Simulation summary

Compound & Symmetry & Case & Method & Conduction band minimum below the vacuum level [eV] \\
\hline
MgHg4SeTe4 (100) & Imm2, No. 44 & 4.6-Å-thick slab & HSE06 & 3.48 \\